Within r2SCAN, Co₄Mn₃Fe [Im3̄m, #229] (remark: without LO-TO splitting) is found to have a highest zone-center phonon frequency of 321 cm-1.

Pb₂Hg₂STe₃ [C2/m, #12] was studied in MACE-MPA-0 (machine-learned potential) (remark: without LO-TO splitting), where its highest zone-center phonon frequency equals 179 cm-1.

Within SevenNet-0 (machine-learned potential), Mg₂CuF₈ [C2/m, #12] (remark: without LO-TO splitting) is found to have a highest zone-center phonon frequency of 457 cm-1.

Within rVV10, V₃Mn₄Ga [Pmmm, #47] (remark: doubtful; without LO-TO splitting) is found to have a highest zone-center phonon frequency of 334 cm-1.

Sr3Tl [P4/mmm] was studied in LDA (remark: doubtful: it relaxed to a cell whose proportions differ from the given one's by over 8%; without LO-TO splitting), where its highest zone-center phonon frequency equals 112 cm-1.

Within MACE-MPA-0 (machine-learned potential), Sn₃N₄ [Pnma, #62] (remark: without LO-TO splitting) is found to have a highest zone-center phonon frequency of 633 cm-1.

Within r2SCAN, Ti2CoAl5 [P4/mmm] (remark: doubtful; without LO-TO splitting) is found to have a highest zone-center phonon frequency of 394 cm-1.

Within PBEsol, TiMnIrGe [F-43m] (remark: without LO-TO splitting) is found to have a highest zone-center phonon frequency of 251 cm-1.

Within SevenNet-0 (machine-learned potential), Ta₄Ru₃Co [I4/mmm, #139] (remark: without LO-TO splitting) is found to have a highest zone-center phonon frequency of 132 cm-1.

YScSe [P4/nmm, #129] was studied in SG4 (remark: without LO-TO splitting), where its highest zone-center phonon frequency equals 302 cm-1.

Ca₃SO₆ [R3̄, #148] was studied in PBEsol (remark: without LO-TO splitting), where its highest zone-center phonon frequency equals 782 cm-1.

Within MACE-MPA-0 (machine-learned potential), Hf₃Ti₃CoSeS [P6̄, #174] (remark: without LO-TO splitting) is found to have a highest zone-center phonon frequency of 253 cm-1.

Pb3Zn3Se5Te [P3m1] was studied in SevenNet-l3i5 (machine-learned potential) (remark: without LO-TO splitting), where its highest zone-center phonon frequency equals 184 cm-1.

Within PET-OMat-S (machine-learned potential), Lu₆NiIn₂ [P6̄2m, #189] (remark: without LO-TO splitting) is found to have a highest zone-center phonon frequency of 175 cm-1.

Within PBEsol, Ag₉Cu [P4/m, #83] (remark: without LO-TO splitting) is found to have a highest zone-center phonon frequency of 182 cm-1.

C₁₆H₃₀Si₂ [P1̄, #2] was studied in PET-OMAD-S+D3(BJ) (machine-learned potential) (remark: without LO-TO splitting), where its highest zone-center phonon frequency equals 3051 cm-1.

Within SevenNet-0 (machine-learned potential), CuIn5S4Se4 [P-42m] (remark: without LO-TO splitting) is found to have a highest zone-center phonon frequency of 296 cm-1.

Within PET-OMat-S (machine-learned potential), Y2HfCu6 [P6/mmm] (remark: without LO-TO splitting) is found to have a highest zone-center phonon frequency of 246 cm-1.

Ta₅WV₄ [P4/mmm, #123] was studied in PBEsol (remark: without LO-TO splitting), where its highest zone-center phonon frequency equals 243 cm-1.

Ta₂CuCS₂ [P3m1, #156] was studied in PBEsol (remark: without LO-TO splitting), where its highest zone-center phonon frequency equals 667 cm-1.

Within MACE-MPA-0 (machine-learned potential), Co₄NiCu₅ [P3m1, #156] (remark: without LO-TO splitting) is found to have a highest zone-center phonon frequency of 254 cm-1.

La2Co3RuGe4 [P-4m2] was studied in PET-OMat-S (machine-learned potential) (remark: without LO-TO splitting), where its highest zone-center phonon frequency equals 294 cm-1.

Within MACE-MPA-0 (machine-learned potential), Zr4N [Cmce] (remark: without LO-TO splitting) is found to have a highest zone-center phonon frequency of 486 cm-1.

YTaIr₂Sb₂ [Pmn2₁, #31] was studied in PET-MAD-S 1.6 (machine-learned potential) (remark: without LO-TO splitting), where its highest zone-center phonon frequency equals 216 cm-1.